{"compound": "ScZr₄TiGe₄", "space_group": "P4/m", "method": "HISS+SOC", "V/N [Å^3/atom]": 19}
{"compound": "Ti₃Co₄Rh", "space_group": "R3̄m", "method": "DFT (r2SCAN)", "average DOS within approximately ±0.2 eV of the Fermi level [states/eV per atom]": 0.704, "GH [GPa]": 61.72, "Hill Young's modulus EH [GPa]": 168.7, "elastic stiffness c11 [GPa]": 333.7, "elastic stiffness c12 [GPa]": 183.6, "elastic stiffness c13 [GPa]": 134.2}